* NaClO$_{2}$·3H$_{2}$O (P-1): r2SCAN+rVV10 electron band mass 2.40 m₀